Computed values

formula & space group & system & functional & remark & result \\
\hline
Nb3S4 & P-3m1 & sheet, 1 layer & vdW-DF & - & density of states N(E) averaged over approximately EF ± 0.2 eV 0.291 states/eV per atom \\
La2OSe2 & Cmc21 & (100) surface, 6.2 Å film & r2SCAN+rVV10 & - & EA 2.48 eV \\
VNi2Si3 & P-4m2 & niobium substitutional on vanadium, site fraction 1/4 & r2SCAN meta-GGA & - & substitution energy 0.08 eV \\
Ti7Co3 & P63mc & neutral titanium-site vacancy (site 3 of 3), supercell of 40 atoms & DFT (PBEsol) & - & density of states N(E) averaged over approximately EF ± 0.4 eV 1.248 states/eV per atom \\
Ir3Rh & - & (0001)-cut slab, ca. 11 Å thick, outermost iridium exchanged for zinc & r2SCAN meta-GGA & - & calculated band-gap energy 0.00 eV \\
Na2MnSnSe4 & I-4 & neutral Na vacancy (site 2 of 2), 32-atom cell & HSE06 hybrid DFT & - & calculated widest gap in the density of states around EF 2.105 eV; calculated electronic gap between occupied and empty levels 0.000 eV; total magnetic moment per cell 1 Bohr magnetons; maximum local spin moment 4.454 Bohr magnetons \\
Mg3Se2Te & Cc & arsenic substitutional on tellurium, site fraction 1/8 & HSE06 hybrid DFT & - & cell length a 7.479 Å; b lattice parameter 13.00 Å; cell length c 7.409 Å; ⟨d⟩ from the doped site to its 4 NNs 2.659 Å; relative variation of the volume per atom -0.757 % \\
Sc6SnGeS4 & C2/m & - & r2SCAN+D3(BJ)-ATM & - & volume per atom 19.2 Å³/atom \\
Ba2TbNbO6(1 0 0) surface & I4/m & 5.9 Å thick film & HISS & - & maximum local spin moment 5.810 Bohr magnetons \\
CoPt5 & - & (110)-cut slab, t_film ≈ 8 Å, surface ∥ parent {100}_cubic, outermost Co → Fe & DFT-LDA & - & WF 5.56 eV \\
AgInP2Se6 & P-31c & - & r2SCAN+rVV10 & - & calculated band-gap energy 1.00 eV \\
LuBiO4 & P2/c & - & r2SCAN+SOC & - & calculated min. direct gap 0.967 eV \\
Y6Ge2Se3S & P-1 & - & vdW-DF-C09 & - & density of states N(E) averaged over approximately EF ± 0.4 eV 0.293 states/eV per atom \\
HfCuSn & P31m & zinc substitutional on copper, site fraction 1/9 & r2SCAN+D3(BJ)-ATM+SOC & - & density of states N(E) averaged over approximately EF ± 0.4 eV 0.434 states/eV per atom \\
Mg4SnSiO8 & C2/m & neutral silicon antisite on the magnesium site (4-fold site), supercell of 28 atoms & HSE06 hybrid DFT & - & calculated widest gap in the density of states around EF 2.314 eV; calculated electronic gap between occupied and empty levels 1.765 eV \\
Zr4N(1 1 0) surface & Cmce & 8.4 Å thick film & r2SCAN meta-GGA & - & average nearest-neighbor distance 2.194 Å; z_max − z_min of the slab's atomic positions 6.886 Å; minimum interatomic distance 2.069 Å \\
BaCu2P2 & P4/nmm & - & r2SCAN+D3(BJ) & - & density of states N(E) averaged over approximately EF ± 0.2 eV 0.382 states/eV per atom \\
Ga2NAs & Pm & phosphorus substitutional on nitrogen (site 3 of 3), site fraction 1/6 & SCAN+rVV10 & - & density of states N(E) averaged over approximately EF ± 0.4 eV 0.076 states/eV per atom \\
Cu3Au-type MnPt3 & - & cobalt substitutional on manganese, site fraction 1/8 & r2SCAN meta-GGA & doubtful & density of states N(E) averaged over approximately EF ± 0.4 eV 0.682 states/eV per atom \\
Pt3Ag & P-6m2 & neutral platinum-site vacancy (next to 3 Ag and 9 Pt), 36-atom supercell, Pt-rich conditions & PET-MAD-S 1.6 (machine-learned potential) & - & formation enthalpy 1.50 eV \\
Bi2Sb2S3 & R-3m & neutral sulfur-site vacancy (6-fold site), pure-element reservoirs, 28-atom supercell & DFT-LDA & doubtful: it includes the strain energy of another functional's geometry & formation enthalpy 2.34 eV \\
L10 CoPt & P4/mmm & Rh substituting for Pt, 1 in 16 & DFT (PBEsol) & - & density of states N(E) averaged over approximately EF ± 0.4 eV 1.183 states/eV per atom; spin polarization P close to the Fermi level -50.39 %; total magnetic moment per cell 36.06 Bohr magnetons; maximum local spin moment 1.878 Bohr magnetons \\
ScTiP(1 0 1) surface & P4/nmm & 13.1 Å thick film & v2-sregTM & - & calculated band-gap energy 0.00 eV \\
VMnIrNi & Pmmm & - & DFT (PBEsol) & doubtful & cell length a 3.578 Å; b lattice parameter 3.658 Å; cell length c 3.671 Å \\